| Compound | Symmetry | System | Theory | Energy in BEEF-vdW above the mixture of its competing phases [meV per atom] |
|---|---|---|---|---|
| Ta3NaN5 | Cmcm | compare: mixture | BEEF-vdW against the same mixture relaxed again | 45 |
| AlHg2AgS4 | I-42m | compare: mixture | BEEF-vdW against the same mixture relaxed again | 30 |
| Al5Ni2Ta | I4/mmm | compare: mixture | BEEF-vdW against the same mixture relaxed again | 37 |
| Pd5Ca | P6/mmm | compare: mixture | BEEF-vdW against the same mixture relaxed again | 6 |
| Sb4AsTe7 | P-3m1 | compare: mixture | BEEF-vdW against the same mixture relaxed again | 46 |
| Bi2CoZr4 | I4/mcm | compare: mixture | BEEF-vdW against the same mixture relaxed again | -23 |
| Bi2GeO5 | Cmc21 | compare: mixture | BEEF-vdW against the same mixture relaxed again | 11 |
| SnNi2Tb2 | Immm | compare: mixture | BEEF-vdW against the same mixture relaxed again | -15 |
| CoSbS (cobalt sulfoantimonide) | P213 | compare: mixture | BEEF-vdW against the same mixture relaxed again | -99 |
| In3Se4 | R-3m | compare: mixture | BEEF-vdW against the same mixture relaxed again | 35 |
| YCaSi2 | Amm2 | compare: mixture | BEEF-vdW against the same mixture relaxed again | 44 |
| SnLaBa | I4/mmm | compare: mixture | BEEF-vdW against the same mixture relaxed again | 29 |